Calculated properties

With PBEsol on HSE06 bands + SOC, we obtain for BeZnS2 (Pmn21) a one-third of the trace of the electron mobility tensor at 300 K of 182.3 cm²/(V s) and a direction-averaged hole drift mobility at 300 K of 52.12 cm²/(V s). Calculations on CaZn4 (I4/mmm) (on the lattice of CaAl4) with DFT-PBEsol yield a ρλ along the c-axis of 11.43 10⁻¹⁶ Ω m². With OFR2, we obtain for Ir6RuHf (P4/mmm) a near-Fermi-level density of states (DOS, window half-width ≈ 0.2 eV) of 0.806 states/eV per atom. Calculations on lead zirconium oxide (Cm) with DFT-PBEsol yield a formation enthalpy of -2.53 eV/atom. Calculations on RhTi2 (I4/mmm) with DFT-PBEsol yield a basal-plane ρe-ph at 300 K of 8.237 uOhm cm, a phonon-limited electrical resistivity ρc at 300 K of 14.68 uOhm cm, an electron-phonon mass enhancement parameter λ of 0.159 and an electronic mean free path at T = 300 K of 15.43 nm. Calculations on Al2InGa4N7 (R3m) with PET-MAD-S 1.6 (machine-learned potential) yield an incompressibility of 244 GPa. With TM, we obtain for Ti2PtCuAl4 (Amm2) a near-Fermi-level density of states (DOS, window half-width ≈ 0.2 eV) of 0.737 states/eV per atom. With optB88-vdW, we obtain for CoLu6O12 (R-3) a magnetic moment of 0.16 μB per atom. Calculations on pyrochlore yttrium hafnate with DFT-PBEsol yield a lowest ω_opt(Γ) (< 0 if imaginary) of 46.64 cm-1, an average ε∞ of 4.609, a long-wavelength index of refraction (isotropic average) of 2.147 and a Δn (ne − no) of 0.000. Calculations on IrRuMo3Nb3 (Pmm2) with HSEsol yield a near-Fermi-level density of states (DOS, window half-width ≈ 0.2 eV) of 0.727 states/eV per atom. Calculations on FeCo4Mn (P6/mmm) with DFT (LDA) (remark: doubtful) yield a near-Fermi-level density of states (DOS, window half-width ≈ 0.2 eV) of 1.234 states/eV per atom, a spin polarisation in the vicinity of the Fermi level of -25.53 % and a highest spin moment of any atom of 2.390 Bohr magnetons. With DFT-HSE06, we obtain for Al2AuNi (P3m1) an elastic Debye temperature θD of 265.0 K. Calculations on Ag5Si (P-62m) with DFT (LDA) (remark: doubtful: it includes the strain energy of another functional's geometry) yield a formation enthalpy of 0.08 eV/atom. With SCAN+rVV10, we obtain for Cd5Mg2Te7 (R3m) a CBM effective mass of 0.10 m0. Calculations on WSi2C3 (Imm2) (uniaxially strained by +0.75% along [001]) with DFT-HSE06 yield a near-Fermi-level density of states (DOS, window half-width ≈ 0.2 eV) of 0.221 states/eV per atom, an elastic strain energy of 0.511 meV per atom and a longitudinal stress in uniaxial tension (+) or compression (−) of 1.954 GPa. Calculations on YGdMg10 (C2/m) with HSE03 yield a calculated band gap of 0.00 eV.